{"formula": "Cd2SnSiP4", "sg": "I-4", "case": "carriers: electrons", "xc": "DFT-HSE06", "minimum vertical separation between the two lowest conduction bands near the CBM (HSE06, up to 5 eV) [eV]": 0.22}
{"formula": "InSnBr3", "sg": "R3c", "xc": "DFT-HSE06", "minimum vertical separation between the two lowest conduction bands near the CBM (HSE06, up to 5 eV) [eV]": 0.10}
{"formula": "Ag2ZnSiS4", "sg": "Pc", "xc": "DFT-HSE06", "minimum vertical separation between the two lowest conduction bands near the CBM (HSE06, up to 5 eV) [eV]": 1.07}
{"formula": "lanthanum copper oxytelluride", "sg": "P4/nmm", "xc": "DFT-HSE06", "minimum vertical separation between the two lowest conduction bands near the CBM (HSE06, up to 5 eV) [eV]": 0.46, "HSE06 DOS effective mass m*d (electron or hole, whichever is larger) [m_0]": 0.543}
{"formula": "Li3VO4", "sg": "Pmn21", "case": "carriers: both", "xc": "DFT-HSE06", "minimum vertical separation between the two lowest conduction bands near the CBM (HSE06, up to 5 eV) [eV]": 0.00, "smallest principal hole effective mass (HSE06) [m_0]": 4.13, "HSE06 hole effective mass along the heaviest direction [m_0]": 5.06, "assured hole density-of-states effective mass (HSE06) [m_0]": 2.90, "HSE06 hole complexity factor": 1.3, "assured Nv*K* for holes (HSE06)": 1.0}
{"formula": "Ba3GeO", "sg": "Pnma", "xc": "DFT-HSE06", "minimum vertical separation between the two lowest conduction bands near the CBM (HSE06, up to 5 eV) [eV]": 0.14}